Calculated properties

According to GGA-PBEsol, a 2D sheet of S2Sn has an ionisation energy of 6.8 eV.